DFT results

Compound & Space group & Case & Functional & Calculated E$_g$ [eV] \\
\hline
ZrSnHf2Si4O16 & Immm & -3.6% biaxial strain in the (001) plane & HSE06@PBE & 4.3 \\
Al2AsSb & R3m & +1% biaxial strain in the (0001) plane & revPBE & 0.5 \\
Li$_2$SrGa$_2$ intermetallic & I4/mmm, tetragonal & +3% biaxial strain parallel to (001) & DFT (LDA) & 0.0 \\
Ge3Si & P3m1 & - & optB88-vdW & 0.0 \\